crystal & symmetry & system & theory & result \\
\hline
HfTiSn2C4 & P3m1 & - & PBEsol & heat of formation 0.34 eV per atom \\
Na2TlInBr4 & P2/m & +3% uniaxial strain along [100] & N12 & calculated bandgap 2.61 eV \\
Mn5SbTe2 & I4/mmm & - & rVV10 & elastic constant C13 28.07 GPa; elastic constant C33 59.09 GPa; elastic constant C44 21.31 GPa; largest single-site spin moment (m_max) 2.283 Bohr magnetons; ν_VRH 0.255 \\
ScPdIn2 & P4/mmm & - & r2SCAN & average Fermi velocity 4.180 10⁵ m/s; Drude plasma energy ħω_p averaged over directions 4.873 eV; unscreened plasma energy in the basal plane 4.696 eV; Drude plasma energy ħω_p along the c axis 5.208 eV; orientation-averaged ρλ product 11.61 10⁻¹⁶ Ω m²; ρλ perpendicular to the c-axis 11.14 10⁻¹⁶ Ω m² \\
GeBi2Te4 & R-3m & +0.75% uniaxial strain along [1-100] & r²SCAN+rVV10 & lowest optical phonon frequency at Γ (imaginary shown as negative) 18.13 cm-1 \\
NaAg3TiSe4 & P-43m & - & MS1 & V/N 26.8 Å3/atom \\
FrCoF6 & R-3 & - & PBEsol & lowest optical phonon frequency at Γ (imaginary shown as negative) 41.69 cm-1 \\
SnMoS3Te & P3m1 & at 4 GPa & SCAN+rVV10 & V/N 20.5 Å3/atom \\